Formula; Space group; System; Functional; Remark; Result
TaPt₆Sn; P4/mmm; biaxially strained by -1.5% in the (001) plane; DFT-HSE06; -; electronic density of states near the Fermi level (within about 0.2 eV) 0.384 states/eV per atom
Mn₃FeHg₂Al₂; Fmmm; lattice fixed to that of Mn₃FeZn₂Al₂; optPBE-vdW; -; "electronic density of states near the Fermi level (within about 0.2 eV) 0.591 states/eV per atom; spin polarization near EF -43.12 %; largest local magnetic moment (spin contribution) 2.552 μ_B"
RuNi3Cu2; P3m1; -; DFT-r2SCAN; -; "electronic density of states near the Fermi level (within about 0.2 eV) 0.985 states/eV per atom; spin polarization near EF -37.50 %; largest local magnetic moment (spin contribution) 0.772 μ_B"
PtCo3; Pm-3m; -2.4% biaxial strain in the (110) plane; DFT-PBEsol; -; "electronic density of states near the Fermi level (within about 0.2 eV) 1.197 states/eV per atom; mean carrier speed at the Fermi energy 3.131 10⁵ m/s; spin polarization near EF -59.26 %; largest local magnetic moment (spin contribution) 1.688 μ_B; M_orb for the most magnetic atomic species 0.067 μ_B; elastic strain energy 21.68 meV atom⁻¹"
NbRu₅Al₄; P4/mmm; P = 6 GPa; DFT-PBEsol; -; electronic density of states near the Fermi level (within about 0.2 eV) 0.609 states/eV per atom
Ni₇Mg; Fm-3m; biaxially strained by -1% in the (001) plane; DFT-r2SCAN; -; "electronic density of states near the Fermi level (within about 0.2 eV) 0.962 states/eV per atom; spin polarization near EF -66.53 %; largest local magnetic moment (spin contribution) 0.748 μ_B"
LaY₃Ag₂; P4/mmm; +3.6% uniaxial deformation along [110]; PBEsol+SOC; -; "electronic density of states near the Fermi level (within about 0.2 eV) 1.140 states/eV per atom; elastic strain energy 6.659 meV atom⁻¹; uniaxial stress (tension positive) 2.211 GPa"
WCu₇; Fm-3m; -; DFT-PBEsol; -; "electronic density of states near the Fermi level (within about 0.2 eV) 1.027 states/eV per atom; isotropic shear modulus μ (Hill approximation) 59.37 GPa; polycrystalline Young's modulus (Hill) 160.4 GPa; elastic stiffness constant C11 219.8 GPa; elastic stiffness constant C12 159.2 GPa; elastic stiffness constant C44 92.85 GPa"
TiPt₃Au₂; Cmmm; -; rev-vdW-DF2; -; electronic density of states near the Fermi level (within about 0.2 eV) 0.494 states/eV per atom
FeCu2Au; R-3m; on the lattice of FePd2Au; DFT-PBEsol; -; "electronic density of states near the Fermi level (within about 0.2 eV) 0.659 states/eV per atom; mean carrier speed at the Fermi energy 4.423 10⁵ m/s; spin polarization near EF -51.00 %; largest local magnetic moment (spin contribution) 2.837 μ_B; M_orb for the most magnetic atomic species 0.086 μ_B"
Y₂Sn; P4/nmm; -; DFT-PBEsol; doubtful: the average over energy may be far from the value at the Fermi level itself, and can even change the other way; electronic density of states near the Fermi level (within about 0.2 eV) 0.822 states/eV per atom
selenium; P4₂/mnm; P = 4 GPa; HSE06+D3(BJ); -; "electronic density of states near the Fermi level (within about 0.2 eV) 0.514 states/eV per atom; mean carrier speed at the Fermi energy 8.728 10⁵ m/s"